SrPbF$_6$ (Fm$\bar{3}$m) by TPSS -> calculated minimum direct band gap 4.244 eV
SrSn$_2$N$_2$ (R$\bar{3}$m) by r²SCANh -> calculated minimum direct band gap 1.712 eV
YAuS$_2$ (R$\bar{3}$m) by evGW0@PBEsol -> calculated minimum direct band gap 3.790 eV
Ag2BeO4Si (I-4, No. 82) by DD-r²SCANH -> calculated minimum direct band gap 4.186 eV